At the DFT (r2SCAN) level, Ca3MgGe8O20 in Pm shows a mean interatomic distance between calcium and its 8 nearest neighbouring atoms of 2.426 Å and a mean interatomic distance between magnesium and its 8 nearest neighbouring atoms of 2.371 Å.